AlIr (Pm-3m), fluorine trapped by the aluminum vacancy, F neighbouring 8 Ir and 6 Al, vacancy creation included, F from HF precursor giving off H₂, Al removed to its elemental phase
functional: RPBE on rescaled r2SCAN geometries
remark: not checked against measurements; the real crystal is probably full of vacancies, unlike this ideal one
solution energy E_sol excluding zero-point energy: 4.22 eV
energy of solution corrected for zero-point vibrations using r2SCAN frequencies: 4.15 eV

reaction Mo(CH2CHCH2)Cp(CO)2* → Mo(CH2CHCH2)Cp(CO)* + CO* on Mo(110) precovered with 2.9 CH2CHCH2 per nm², in-plane cell area 1.75 nm²
functional: harmonic transition-state theory on rev-vdW-DF2
remark: this method missed its lab check on clean surfaces' barriers; the layer rearranges into a higher form than its reference, and a lower one may exist; an adsorbed state may be short-lived; the search may have missed a lower arrangement of the layer; only an estimate, as no saddle converged; may be too fast, as any rise to the separated fragments isn't counted
log₁₀ of the forward rate constant kf (s⁻¹) at 200 °C: 7.4
log₁₀ of the forward rate constant kf (s⁻¹) at 300 °C: 8.3
log₁₀ of the forward rate constant kf (s⁻¹) at 400 °C: 9.0

CHCCH* on N/Ti-terminated TiN(100)
functional: RPBE//rev-vdW-DF2
remark: the same calculation in rev-vdW-DF2 missed its lab check
formation energy with CH₄(g) and H₂(g) as reference states: 5.96 eV

solution equilibrium [Al(H₂O)₆]^3+ + C₂H₄NO₂^- <=> [Al(C₂H₄NO₂)(H₂O)₄]^2+ + 2 H₂O with water as the solvent, ligand, in any protonation state: acetohydroxamate
functional: ωB97M-V/C-PCM//B3LYP-D4 with no outer waters
remark: the same calculation in ωB97M-V/SMD missed its lab check
log10 of the association constant at 25 °C: 35.8

amorphous InGaZnO₄ generated with a cooling rate of 270 K/ps, Zn atom (neighbours O at 1.92, 1.97, 1.97 and 1.97 Å; nearest metal Zn at 2.98 Å), sample 2, generated by quenching, no defect introduced
functional: r2SCAN meta-GGA
remark: not checked against measurements; a learned potential made the glass
Zn 1s XPS binding energy shift (initial-state approximation) referenced to the mean of all Zn sites in the defect-free film: -0.43 eV

two-atom system of uncharged P and Cd in free space, head-on impact, CM-frame energies, lowest electronic state obtained
functional: scalar-relativistic Hartree-Fock
remark: not checked against measurements
closest-approach distance at 1 eV: 2.196 Å
closest-approach distance at 3 eV: 1.957 Å
closest-approach distance at 10 eV: 1.633 Å
closest-approach distance at 30 eV: 1.326 Å
closest-approach distance at 100 eV: 1.026 Å
closest-approach distance at 300 eV: 0.796 Å

hydrogen at the coincidence-lattice interface of copper (111) with the tantalum-terminated (0001) face of WC-type TaN, 0.66 nm² of interface per solute atom, surface cell ratio 4:3, relative rotation 30°, residual TaN strain -0.6% / -0.6%
functional: r2SCAN meta-GGA
remark: not checked against measurements; an idealized interface, with no sites tried inside the TaN; the host has moments that may be an artifact; the conductor would break within itself first
surface segregation energy of an interstitial solute from bulk Cu onto the Cu fracture surface (< 0 when bound): -0.77 eV

single oxygen vacancy with an added NH unit near the amorphous SiO₂/amorphous InGaZnO₄ heterointerface, 1.3 Å into the a-InGaZnO₄ from interface 1
functional: HISS
remark: one site in one model; a lower structure may be missing; the passivant doesn't stay bonded at the defect; includes a wider rearrangement of the stack; not checked against measurements
EB vs. free NH radical, positive if bound, constant charge +2: 1.59 eV